DFT results

r2SCAN+U gives Mn2Mo2O9 (R-3) a calculated smallest direct gap of 2.23 eV.